Computed values

Compound & Symmetry & Case & Method & Remark & Result & experiment \\
\hline
orthorhombic NiCu & Pmmn & (001)-plane biaxial strain: +1.5% & DFT-PBEsol & - & N(E) within ~0.2 eV of EF 0.975 states/eV per atom; average Fermi velocity 2.332 10⁵ m/s; spin polarization around the Fermi energy -45.77 %; largest single-site spin moment (m_max) 0.308 Bohr magnetons; strain energy per atom 4.103 meV atom⁻¹; mean in-plane stress (negative in compression) 4.440 GPa & - \\
Ni4SiGe3 & Pm & -1.6% biaxial strain in the (100) plane & DFT-r2SCAN & - & N(E) within ~0.2 eV of EF 0.266 states/eV per atom & - \\
hcp Ti & - & (0001)-plane biaxial strain: -2.4% & DFT (LDA) & - & N(E) within ~0.2 eV of EF 1.056 states/eV per atom; average Fermi velocity 2.744 10⁵ m/s; strain energy per atom 13.74 meV atom⁻¹; mean in-plane stress (negative in compression) -4.886 GPa & - \\
monoclinic Ag5In4Sn & Cm & - & DFT-r2SCAN & - & N(E) within ~0.2 eV of EF 0.315 states/eV per atom & - \\
orthorhombic LaAg2 & Imma & in the LaZn2 lattice & DFT-PBEsol & - & N(E) within ~0.2 eV of EF 0.709 states/eV per atom & - \\
orthorhombic MnNi2Zn & Pmmm & applied [010]–[100] shear of +3% & DFT-PBE & - & N(E) within ~0.2 eV of EF 0.443 states/eV per atom; average Fermi velocity 4.503 10⁵ m/s; spin polarization around the Fermi energy 4.57 %; largest single-site spin moment (m_max) 3.310 Bohr magnetons; strain energy per atom 3.966 meV atom⁻¹; shear stress 3.499 GPa & - \\
TaTeSe & - & ultrathin sheet & DFT-PBEsol & - & N(E) within ~0.2 eV of EF 0.937 states/eV per atom & - \\
Zr2MoN3 & P-3m1 & -2.4% uniaxial strain along [0001] & DFT (LDA) & - & N(E) within ~0.2 eV of EF 0.525 states/eV per atom & - \\
Heusler LiPd2Ge & Fm-3m & - & DFT-PBE & - & N(E) within ~0.2 eV of EF 0.462 states/eV per atom; average Fermi velocity 6.973 10⁵ m/s; orientationally averaged unscreened plasma frequency 6.784 eV; directionally averaged resistivity–mean free path product 8.115 10⁻¹⁶ Ω m² & - \\
NiCu3 & R-3m & - & DFT-r2SCAN & - & N(E) within ~0.2 eV of EF 0.508 states/eV per atom; average Fermi velocity 5.587 10⁵ m/s & - \\
orthorhombic AgCuIn2 & Pmm2 & under 16 GPa & LAK & - & N(E) within ~0.2 eV of EF 0.214 states/eV per atom; average Fermi velocity 10.17 10⁵ m/s & - \\
fcc Ru & - & - & DFT-PBE & - & N(E) within ~0.2 eV of EF 1.115 states/eV per atom; average Fermi velocity 6.632 10⁵ m/s; Hill shear modulus 189.0 GPa; Young's modulus (Voigt–Reuss–Hill average) 469.8 GPa; elastic stiffness coefficient c11 472.6 GPa; elastic stiffness coefficient c12 220.0 GPa & Ru (P63/mmc): shear modulus = 172.6 GPa, Young's modulus = 414 GPa (annealed) \\
trigonal Ti2AlN3 & P-3m1 & under 8 GPa & DFT-PBEsol & - & N(E) within ~0.2 eV of EF 0.247 states/eV per atom & - \\
orthorhombic NbTi3Si4 & Pmmm & (001)-plane biaxial strain: +1.2% & DFT-PBE & - & N(E) within ~0.2 eV of EF 0.602 states/eV per atom & - \\
cubic YPb3 & Pm-3m & - & DFT-PBEsol & doubtful: the k-mesh, or the interpolation on it, may be too coarse & N(E) within ~0.2 eV of EF 0.510 states/eV per atom; average Fermi velocity 6.109 10⁵ m/s & - \\
alpha-Ta & - & (110)-plane biaxial strain: +1.5% & PBEsol+SOC & - & N(E) within ~0.2 eV of EF 1.452 states/eV per atom; average Fermi velocity 5.556 10⁵ m/s & - \\
tetragonal Sr2NbWO6 & P4/m & under 8 GPa & DFT-PBE & - & N(E) within ~0.2 eV of EF 0.242 states/eV per atom & - \\
L10 NiFe & P4/mmm & (100) in-plane biaxial strain of +3%, no out-of-plane cell relaxation & DFT-PBE & - & N(E) within ~0.2 eV of EF 0.649 states/eV per atom; average Fermi velocity 4.617 10⁵ m/s; spin polarization around the Fermi energy -41.69 %; largest single-site spin moment (m_max) 2.634 Bohr magnetons & unstrained Fe0.5Ni0.5 (alloy, Fm-3m): ordered moment = 2.6 μB (for Fe, neutron diffraction and magnetometry) \\
trigonal HfTiVN3 & P3m1 & under 16 GPa & DFT-PBEsol & - & N(E) within ~0.2 eV of EF 0.460 states/eV per atom & - \\
rhombohedral ZrTiN2 & R-3m & - & DFT-PBE & - & N(E) within ~0.2 eV of EF 0.406 states/eV per atom; average Fermi velocity 6.610 10⁵ m/s; energy relative to the P2/m phase -6.36 meV atom⁻¹ & - \\
hexagonal ZrS & P6_3/mmc & in the TiS lattice & DFT-r2SCAN & - & N(E) within ~0.2 eV of EF 0.435 states/eV per atom; average Fermi velocity 4.601 10⁵ m/s & - \\
Ti2NiSi6 & Immm & on the lattice of Co2NiSi6 & DFT-r2SCAN & - & N(E) within ~0.2 eV of EF 0.418 states/eV per atom & - \\
rocksalt HgS & - & - & PBEsol+D3(BJ)+SOC & - & N(E) within ~0.2 eV of EF 0.437 states/eV per atom; average Fermi velocity 6.085 10⁵ m/s & - \\
tetragonal Zr2CrB2 & P4/mbm & (001) in-plane biaxial strain of +3%, no out-of-plane cell relaxation & DFT-PBE & not the ground state & N(E) within ~0.2 eV of EF 0.747 states/eV per atom; spin polarization around the Fermi energy -49.75 %; largest single-site spin moment (m_max) 1.261 Bohr magnetons; strain energy per atom 29.68 meV atom⁻¹; mean in-plane stress (negative in compression) 11.21 GPa & - \\